Simulation summary

We ran HSE06 on B substituting for C paired with a C vacancy defect (B_C–Vac_C) in 3C-SiC (3C polytype, charge 0, spin 1/2, about Cs symmetry, nucleus: Si with 2 C at 1.86 to 1.87 Å and 1 B at 1.92 Å, 3.0 Å from the atom with the most spin) (remark: the isotropic part lacks core polarization) and found that its A_iso(²⁹Si) is -98.1 MHz and its anisotropic ²⁹Si hyperfine constant b (A∥ = a + 2b) is -12.8 MHz.